L10 AuCu | rVV10+SOC | average DOS within approximately ±0.2 eV of the Fermi level 0.326 states/eV per atom | average Fermi velocity 8.872 10⁵ m/s
NbWRuC3 (Amm2) | r²SCAN | average DOS within approximately ±0.2 eV of the Fermi level 0.272 states/eV per atom | unscreened plasma energy averaged over polarisation directions 3.005 eV | ρ_0λ averaged over transport directions 20.81 10⁻¹⁶ Ω m²
YNbN2 (R-3m) | SG4 | average DOS within approximately ±0.2 eV of the Fermi level 0.359 states/eV per atom | average Fermi velocity 5.626 10⁵ m/s
Sc2RuPd (P4/mmm), on the lattice of Sc2RuNi | PBEsol+SOC | average DOS within approximately ±0.2 eV of the Fermi level 0.312 states/eV per atom
Ta2W2Ag (I4/mmm), on the lattice of Ta2W2Ru | GGA-PBEsol | average DOS within approximately ±0.2 eV of the Fermi level 0.777 states/eV per atom | unscreened plasma energy averaged over polarisation directions 4.252 eV | in-plane Drude plasma frequency 4.669 eV | free-carrier plasma energy in the c direction 3.260 eV | ρ_0λ averaged over transport directions 10.89 10⁻¹⁶ Ω m² | ρλ perpendicular to the c-axis 9.126 10⁻¹⁶ Ω m²
RhZn2Al6 (P-62m) | r²SCAN (remark: doubtful) | average DOS within approximately ±0.2 eV of the Fermi level 0.326 states/eV per atom
BaAu2Ga2 (I4/mmm), +1.5% uniaxial strain along [001] | LDA | average DOS within approximately ±0.2 eV of the Fermi level 0.566 states/eV per atom | strain energy E_s 0.654 meV atom⁻¹ | uniaxial stress σ (positive in tension) 0.611 GPa
tantalum diselenide (TaSe2) (R-3m), +3.38% shear strain between [1-100] and [11-20] | r2SCAN+rVV10 | average DOS within approximately ±0.2 eV of the Fermi level 0.534 states/eV per atom | average Fermi velocity 5.090 10⁵ m/s
RhPd3 (I4/mmm) | optB88-vdW | average DOS within approximately ±0.2 eV of the Fermi level 2.155 states/eV per atom | average Fermi velocity 2.300 10⁵ m/s | maximum site-projected spin moment 0.000 Bohr magnetons
LuHgOS (Cmme) | LDA (VWN) | average DOS within approximately ±0.2 eV of the Fermi level 0.667 states/eV per atom
Au2InSnSb2 (R3m) | GGA-PBEsol | average DOS within approximately ±0.2 eV of the Fermi level 0.444 states/eV per atom | arithmetic mean of the Voigt and Reuss shear moduli 7.27 GPa | Young's modulus (Voigt–Reuss–Hill average) 21.15 GPa | second-order elastic constant C11 89.82 GPa | second-order elastic constant C12 71.44 GPa | second-order elastic constant C13 77.37 GPa
RhPt (R-3m) | HSE06 | average DOS within approximately ±0.2 eV of the Fermi level 1.017 states/eV per atom | average Fermi velocity 5.168 10⁵ m/s
Ta3Si (I4/mmm), on the lattice of Zr3Si | HSE06 | average DOS within approximately ±0.2 eV of the Fermi level 0.905 states/eV per atom | average Fermi velocity 3.213 10⁵ m/s
AuAs (P2_1/m) | GGA-PBEsol | average DOS within approximately ±0.2 eV of the Fermi level 0.430 states/eV per atom | average Fermi velocity 10.07 10⁵ m/s | arithmetic mean of the Voigt and Reuss shear moduli 27.26 GPa | Young's modulus (Voigt–Reuss–Hill average) 76.09 GPa | Voigt-Reuss-Hill Poisson ratio ν_VRH 0.396 | longitudinal wave speed c_L in a polycrystal 3.603 km s⁻¹
Ga3AlAsSb3 (P3m1), -1% uniaxial strain along [11-20] | LDA | average DOS within approximately ±0.2 eV of the Fermi level 0.039 states/eV per atom | strain energy E_s 0.746 meV atom⁻¹ | uniaxial stress σ (positive in tension) -0.920 GPa
Ti6Al2C (Fm-3m) | LDA | average DOS within approximately ±0.2 eV of the Fermi level 1.550 states/eV per atom | maximum site-projected spin moment 0.000 Bohr magnetons | spin polarisation of the electronic states near the Fermi level -17.04 %
CaRh3SiGe (P-6m2) | HISS+SOC | average DOS within approximately ±0.2 eV of the Fermi level 0.194 states/eV per atom
MnCo2 (Fd-3m) | MS0 | average DOS within approximately ±0.2 eV of the Fermi level 0.855 states/eV per atom | spin polarisation of the electronic states near the Fermi level -64.59 % | maximum site-projected spin moment 3.745 Bohr magnetons
B3N2As (P3m1), at 4 GPa | GGA-PBEsol | average DOS within approximately ±0.2 eV of the Fermi level 0.106 states/eV per atom | unscreened plasma energy averaged over polarisation directions 4.744 eV | in-plane Drude plasma frequency 5.122 eV | free-carrier plasma energy in the c direction 3.879 eV | ρ_0λ averaged over transport directions 18.18 10⁻¹⁶ Ω m² | ρλ perpendicular to the c-axis 16.17 10⁻¹⁶ Ω m²
Ta3Ru (Immm) | r²SCAN | average DOS within approximately ±0.2 eV of the Fermi level 0.489 states/eV per atom | average Fermi velocity 5.338 10⁵ m/s | unscreened plasma energy averaged over polarisation directions 5.317 eV | ρ_0λ averaged over transport directions 11.80 10⁻¹⁶ Ω m² | relative energy vs. the P4/mmm polymorph 28.05 meV atom⁻¹
Ag2Al (P-62m) | HSE06 (remark: doubtful: differences from other cells or methods may come from unequal k-meshes, smearings or other settings) | average DOS within approximately ±0.2 eV of the Fermi level 0.240 states/eV per atom
HfRhPdCu (Pmmm) | r²SCAN | average DOS within approximately ±0.2 eV of the Fermi level 0.205 states/eV per atom | average Fermi velocity 3.684 10⁵ m/s
Ni2RhAl (P4/mmm) | HSE06 (remark: doubtful: it relaxed to a cell whose proportions differ from the given one's by over 8%) | average DOS within approximately ±0.2 eV of the Fermi level 0.315 states/eV per atom | spin polarisation of the electronic states near the Fermi level -42.12 % | maximum site-projected spin moment 0.882 Bohr magnetons
Mg4LaZn (P4/mmm) | r²SCAN (remark: doubtful) | average DOS within approximately ±0.2 eV of the Fermi level 0.418 states/eV per atom
CuCo3Pt2 (P2/m) | r²SCAN | average DOS within approximately ±0.2 eV of the Fermi level 0.654 states/eV per atom | spin polarisation of the electronic states near the Fermi level -57.74 % | maximum site-projected spin moment 2.119 Bohr magnetons
nickel monoaluminide (NiAl) (P6_3/mmc) | LDA | average DOS within approximately ±0.2 eV of the Fermi level 0.357 states/eV per atom | average Fermi velocity 7.242 10⁵ m/s
Pt2Al3 (I4/mmm) | GGA-PBEsol | average DOS within approximately ±0.2 eV of the Fermi level 0.245 states/eV per atom | unscreened plasma energy averaged over polarisation directions 6.393 eV | in-plane Drude plasma frequency 7.507 eV | free-carrier plasma energy in the c direction 3.145 eV | ρ_0λ averaged over transport directions 12.73 10⁻¹⁶ Ω m² | ρλ perpendicular to the c-axis 9.195 10⁻¹⁶ Ω m²
ScMo5 (C2/m), +1.5% biaxial strain in the (001) plane | LDA | average DOS within approximately ±0.2 eV of the Fermi level 0.697 states/eV per atom
ZnPt2In (Pmm2) | WC | average DOS within approximately ±0.2 eV of the Fermi level 0.272 states/eV per atom | average Fermi velocity 10.64 10⁵ m/s
GeSn9 (R3m), -1.5% biaxial strain in the (0001) plane | GGA-PBEsol | average DOS within approximately ±0.2 eV of the Fermi level 0.086 states/eV per atom | strain energy E_s 4.544 meV atom⁻¹ | mean biaxial stress (tension positive) -1.440 GPa
SrAuSb (P-6m2), -0.8% uniaxial strain along [11-20] | HSE06 | average DOS within approximately ±0.2 eV of the Fermi level 0.120 states/eV per atom | strain energy E_s 0.637 meV atom⁻¹ | uniaxial stress σ (positive in tension) -0.839 GPa
GdYIr3Ga (R3m) | r2SCAN+SOC | average DOS within approximately ±0.2 eV of the Fermi level 0.560 states/eV per atom | maximum site-projected spin moment 6.800 Bohr magnetons | maximum absolute site-resolved orbital moment m_orb 0.012 Bohr magnetons